freestanding (001)-oriented tetragonal HfO2 (P42/nmc) thin film with a thickness of 4 cation layers, indexed on a 3.6 × 3.6 × 5.2 Å cell, bare
functional: r2SCAN+rVV10
remark: not checked against measurements; it may have no barrier to the lower form; only metastable; the k-mesh can miss a band edge
VBM depth below the mean vacuum level of the two faces: 7.68 eV
mean electron affinity of the two faces: 3.45 eV
theoretical band gap Eg (counting any surface states): 4.24 eV

a free-standing (001) film of 4 cation layers cut from monoclinic (P21/c) ZrO2, in-plane lattice relaxed, with areas as cut, bare
functional: r2SCAN+rVV10
remark: not checked against measurements; the film left that phase as it relaxed, and what it became depends on the search; the k-mesh can miss a band edge
VBM depth below the mean vacuum level of the two faces: 8.36 eV
mean electron affinity of the two faces: 3.65 eV
theoretical band gap Eg (counting any surface states): 4.71 eV